Simulation summary

CdInSbTe (R3m)
functional: r2SCAN with spin-orbit coupling
linear coefficient of the conduction edge's spin splitting in r2SCAN: 0.92 eV Å
share of Rashba's pattern in the conduction edge's spins in r2SCAN: 100 %
share of the conduction edge's spins on one axis in r2SCAN: 50 %
overall share of the conduction edge's spins on one axis in r2SCAN: 50 %
valley splitting of the valence edge in r2SCAN: 0.000 meV

InAlSb2 (R3m)
functional: r2SCAN with spin-orbit coupling
linear coefficient of the conduction edge's spin splitting in r2SCAN: 0.04 eV Å
share of Rashba's pattern in the conduction edge's spins in r2SCAN: 0.00 %
valley splitting of the valence edge in r2SCAN: 0.000 meV